| Crystal | Space group | Case | Theory | Remark | Result |
|---|---|---|---|---|---|
| alpha-quartz silicon(IV) oxide | - | Sn_Si-C_O pair, charge +1, spin 1/2, about C1 symmetry, nucleus: O with 1 C at 1.42 Å, 1 Si at 1.70 Å and 1 Sn at 2.30 Å, part of the defect, 1.42 Å from the atom with the most spin | DD-PBE0 on HSE06 geometries | this charge is never the stable one | Fermi contact hyperfine coupling a_iso of ¹⁷O -1.71 MHz; oxygen-17 anisotropic hyperfine constant b, defined by A∥ = a + 2b -9.74 MHz; nuclear quadrupole coupling constant of ¹⁷O -8.88 MHz; local spin population from Voronoi analysis 0.053 electrons |
| α-aluminum(III) oxide | - | F_O defect, charge 0, spin 1/2, about C2 symmetry, nucleus: O with 4 Al at 1.86 to 1.99 Å, 1.89 Å from the atom with the most spin, mean of 2 alike | DD-PBE0 on HSE06 geometries | this charge is never the stable one | Fermi contact hyperfine coupling a_iso of ¹⁷O -39.2 MHz; oxygen-17 anisotropic hyperfine constant b, defined by A∥ = a + 2b -2.05 MHz; nuclear quadrupole coupling constant of ¹⁷O 2.38 MHz; local spin population from Voronoi analysis 0.019 electrons |
| hafnium(IV) oxide (HfO2) | Pca21, No. 29 | H_i defect, charge 0, spin 1/2, about C1 symmetry, nucleus: O with 4 Hf at 2.11 to 2.27 Å, 2.62 Å from the atom with the most spin | HSE | this charge is never the stable one; the electron may be partly the host's own | Fermi contact hyperfine coupling a_iso of ¹⁷O -23.1 MHz; oxygen-17 anisotropic hyperfine constant b, defined by A∥ = a + 2b -8.53 MHz; local spin population from Voronoi analysis 0.072 electrons; local s-channel spin population (PAW-sphere projection) 0.003 electrons; PAW-sphere p spin population of the atom 0.035 electrons |